First-principles data

monoclinic Fe₇Co (#10) by GGA-PBE => density of electronic states g(E) within roughly 0.2 eV on either side of the Fermi level 0.792 states/eV per atom, spin polarisation in the vicinity of the Fermi level 29.20 %, largest local spin magnetic moment μ_spin 2.457 μ_B